{"formula": "In2Ga2PAs3", "sg": "C2", "xc": "DFT-PBE", "As–neighbour distance averaged over the 4 closest atoms [Å]": 2.579}
{"formula": "monoclinic InGaAsSb", "sg": "Pm", "xc": "DFT-PBEsol", "As–neighbour distance averaged over the 4 closest atoms [Å]": 2.582}
{"formula": "monoclinic Au2SbAsO8", "sg": "C2", "xc": "DFT-PBE", "As–neighbour distance averaged over the 4 closest atoms [Å]": 1.755, "Sb–neighbour distance averaged over the 4 closest atoms [Å]": 1.934}